{"compound": "TiN(100) (clean surface)", "system": "reaction MoCl5 → MoCl4* + Cl* at a full inhibitor layer of phenylphosphonic acid (bound by PhPO3H2 → PC6H6O3* + ½ H2; 4.5 per nm²), cell footprint 1.78 nm², gas pressure set to 10 Pa", "method": "transition-state theory on r²SCAN+rVV10", "remark": "not checked against measurements; a product has no bond to the surface, and might desorb; each molecule is taken to wait as the bound ion; from a constrained structure, not a true saddle; the top may be a constrained point on the way into the layer; with estimated vibrations", "log10 of the reverse rate constant in s⁻¹ at 400 °C": 2.6}